DFT results

Task: estimate the r²SCAN on HSE06 geometries result for F substituting for O complexed with Al substituting for Zr in ordered Hf0.5Zr0.5O2 in Pc (polar orthorhombic phase, Hf and Zr in alternate (001) planes, charge -1, spin 1/2, on the O site with 1 Hf and 2 Zr at a mean 2.11 Å, about C1 symmetry, nucleus: Zr with 6 O at 2.08 to 2.44 Å and 1 F at 2.47 Å, with the most spin) (remark: hardly checked against measurements for such a metal; the orbital term is left out, and may be large; the isotropic part lacks core polarization; in a test radical the isotropic part was over 25% off the all-electron value).
Answer: axial ⁹¹Zr hyperfine coupling b (A∥ = a + 2b) -10.7 MHz

Q: What does DD-PBE0 on HSE06 geometries give for Zr substituting for Al complexed with La substituting for Al in sapphire (Al2O3) (charge 0, spin 1/2, about C3 symmetry, nucleus: Zr with 6 O at 2.08 to 2.13 Å, part of the defect and with the most spin) (remark: hardly checked against measurements for such a metal; the orbital term is left out, and may be large; the isotropic part lacks core polarization)?
A: The axial ⁹¹Zr hyperfine coupling b (A∥ = a + 2b) is -17.2 MHz.

Q: What does r²SCAN on HSE06 geometries give for Al on Zr's site next to interstitial H in monoclinic ZrO2 in P21/c (charge -1, spin 1/2, about C1 symmetry, nucleus: Zr with 7 O at 2.05 to 2.30 Å, 5.79 Å from the atom with the most spin) (remark: hardly checked against measurements for such a metal; this charge is never the stable one; the orbital term is left out, and may be large; the isotropic part lacks core polarization; in a test radical the isotropic part was over 25% off the all-electron value)?
A: The axial ⁹¹Zr hyperfine coupling b (A∥ = a + 2b) is 0.44 MHz.

Task: estimate the PBEsol on HSE06 geometries result for Ta on Hf's site next to Zr on Hf's site in HfO2 in Pca21 (charge -1, spin 1, about C1 symmetry, nucleus: Zr with 7 O at 2.06 to 2.32 Å, part of the defect, 3.34 Å from the atom with the most spin) (remark: hardly checked against measurements for such a metal; the electron may be partly the host's own; the isotropic part lacks core polarization).
Answer: axial ⁹¹Zr hyperfine coupling b (A∥ = a + 2b) -1.11 MHz

Q: What does PBEsol on HSE06 geometries give for an interstitial H atom complexed with an interstitial H atom in O4 Si1 Zr1 in I41/amd (charge -1, spin 1/2, about C1 symmetry, nucleus: Zr with 8 O at 2.15 to 2.30 Å and 2 H at 2.29 to 2.46 Å, 3.63 Å from the atom with the most spin) (remark: hardly checked against measurements for such a metal; this charge is never the stable one; the orbital term is left out, and may be large; the isotropic part lacks core polarization)?
A: The axial ⁹¹Zr hyperfine coupling b (A∥ = a + 2b) is 7.40 MHz.

Q: What does DD-PBE0 on HSE06 geometries give for Zr substituting for Si complexed with F substituting for O in alpha-quartz SiO2 in P3221 (charge 0, spin 1/2, about C1 symmetry, nucleus: Zr with 3 O at 1.92 to 1.95 Å and 1 F at 2.24 Å, part of the defect and with the most spin) (remark: hardly checked against measurements for such a metal; this charge is never the stable one; the orbital term is left out, and may be large; the isotropic part lacks core polarization)?
A: The axial ⁹¹Zr hyperfine coupling b (A∥ = a + 2b) is -14.8 MHz.